DFT results

Formula & Space group & Theory & Result \\
\hline
intermetallic Ca2Au2Sn & C2/c & DFT (r2SCAN) & ε″ (interband, 3 eV) 6.3; ε″ (interband, 5 eV) 5.7 \\
BaPt2GaGe & I4mm & DFT (r2SCAN) & volume 22.1 Å^3/atom \\
CsAgP2O6 & P21/c & DFT (r2SCAN) & first-neighbor distance r(P–O) 1.49 Å; first-neighbor distance r(Ag–O) 2.32 Å; first-neighbor distance r(Cs–O) 3.01 Å \\
BaSn3S6 & P21/m & r2SCAN+rVV10 & C11 80.0 GPa; C12 28.0 GPa; C13 32.2 GPa; C22 99.7 GPa; C23 36.7 GPa; C33 88.4 GPa \\